wurtzite AlN with Ca on 8.33% of the cation sites and Ti on 8.33% of the cation sites, (0001) film at +2% biaxial strain, one quasi-random Al40Ca4Ti4N48 cell / PBEsol (remark: the same calculation in r2SCAN+rVV10 missed its lab check) / high-frequency dielectric constant perpendicular to the c axis 5.20 / ion-clamped dielectric constant parallel to c 5.54
wurtzite Ga0.75Sc0.25N with In on 2.08% of the cation sites, stress-free, one quasi-random Ga35Sc12InN48 cell / HSE06 (remark: the same calculation in r2SCAN+rVV10 missed its lab check) / high-frequency dielectric constant perpendicular to the c axis 5.33 / ion-clamped dielectric constant parallel to c 5.47
wurtzite-type ZnO with beryllium substituted on 25% of the cation sites, (0001) film at -3% biaxial strain, one quasi-random Zn36Be12O48 cell / r2SCAN (remark: the same calculation in r2SCAN+rVV10 missed its lab check) / high-frequency dielectric constant perpendicular to the c axis 3.81 / ion-clamped dielectric constant parallel to c 4.01
wurtzite Al0.75Sc0.25N with Ga on 8.33% of the cation sites, (0001) film at -1% biaxial strain, one quasi-random Al32Sc12Ga4N48 cell / r2SCAN (remark: the same calculation in r2SCAN+rVV10 missed its lab check) / high-frequency dielectric constant perpendicular to the c axis 4.85 / ion-clamped dielectric constant parallel to c 5.06
Ca-Ti co-doped wurtzite GaN with 8.33% Ca and 8.33% Ti on the cation sites, (0001) film at +2% biaxial strain, one quasi-random Ga40Ca4Ti4N48 cell / r2SCAN+rVV10 (remark: this method missed its lab check) / high-frequency dielectric constant perpendicular to the c axis 5.92 / ion-clamped dielectric constant parallel to c 6.04
wurtzite-type GaN with scandium substituted on 41.7% of the cation sites, stress-free, one quasi-random Ga28Sc20N48 cell / LDA (remark: the same calculation in r2SCAN+rVV10 missed its lab check) / high-frequency dielectric constant perpendicular to the c axis 6.25 / ion-clamped dielectric constant parallel to c 6.49
wurtzite-type Ga₀.₇₅Sc₀.₂₅N with boron substituted on 8.33% of the cation sites, stress-free, one quasi-random Ga32Sc12B4N48 cell / HSE06 (remark: the same calculation in r2SCAN+rVV10 missed its lab check) / high-frequency dielectric constant perpendicular to the c axis 5.29 / ion-clamped dielectric constant parallel to c 5.45
vacancy-compensated Mg-doped wurtzite Al₀.₇₅Sc₀.₂₅N (Mg on 12.5% of cation sites, vacancies on 4.17% of N sites), stress-free, one quasi-random Al30Sc12Mg6N46 cell / PBEsol (remark: the same calculation in r2SCAN+rVV10 missed its lab check) / high-frequency dielectric constant perpendicular to the c axis 5.41 / ion-clamped dielectric constant parallel to c 5.79
wurtzite GaN co-doped with Zn on 4.17% of cation sites and O on 4.17% of anion sites, stress-free, one quasi-random Ga46Zn2N46O2 cell / r2SCAN (remark: the same calculation in r2SCAN+rVV10 missed its lab check) / high-frequency dielectric constant perpendicular to the c axis 5.34 / ion-clamped dielectric constant parallel to c 5.51
wurtzite-type Al₀.₇₅Sc₀.₂₅N with boron substituted on 12.5% of the cation sites, stress-free, one quasi-random Al30Sc12B6N48 cell / PBEsol (remark: the same calculation in r2SCAN+rVV10 missed its lab check) / high-frequency dielectric constant perpendicular to the c axis 5.49 / ion-clamped dielectric constant parallel to c 5.72
wurtzite-type ZnO with calcium substituted on 8.33% of the cation sites, stress-free, one quasi-random Zn44Ca4O48 cell / r2SCAN (remark: the same calculation in r2SCAN+rVV10 missed its lab check) / high-frequency dielectric constant perpendicular to the c axis 4.16 / ion-clamped dielectric constant parallel to c 4.22
Sr-Sn co-doped wurtzite AlN with 8.33% Sr and 8.33% Sn on the cation sites, stress-free, one quasi-random Al40Sr4Sn4N48 cell / LDA (remark: the same calculation in r2SCAN+rVV10 missed its lab check) / high-frequency dielectric constant perpendicular to the c axis 5.01 / ion-clamped dielectric constant parallel to c 5.22
wurtzite-type AlN with scandium substituted on 8.33% of the cation sites, (0001) film at +1% biaxial strain, one quasi-random Al44Sc4N48 cell / r2SCAN+rVV10 (remark: this method missed its lab check) / high-frequency dielectric constant perpendicular to the c axis 4.42 / ion-clamped dielectric constant parallel to c 4.61
Zn-Hf co-doped wurtzite AlN with 16.7% Zn and 16.7% Hf on the cation sites, (0001) film at +2% biaxial strain, one quasi-random Al32Zn8Hf8N48 cell / r2SCAN+rVV10 (remark: this method missed its lab check) / high-frequency dielectric constant perpendicular to the c axis 5.09 / ion-clamped dielectric constant parallel to c 5.32
cation-deficient wurtzite Al₀.₇₅Sc₀.₂₅N with 2.08% of cation sites vacant to compensate Hf on 6.25% of cation sites, (0001) film at -3% biaxial strain, one quasi-random Al32Sc12Hf3N48 cell / r2SCAN (remark: the same calculation in r2SCAN+rVV10 missed its lab check) / high-frequency dielectric constant perpendicular to the c axis 4.95 / ion-clamped dielectric constant parallel to c 5.21
Mg-Ge co-doped wurtzite GaN with 12.5% Mg and 12.5% Ge on the cation sites, stress-free, one quasi-random Ga36Mg6Ge6N48 cell / LDA (remark: the same calculation in r2SCAN+rVV10 missed its lab check) / high-frequency dielectric constant perpendicular to the c axis 5.64 / ion-clamped dielectric constant parallel to c 5.84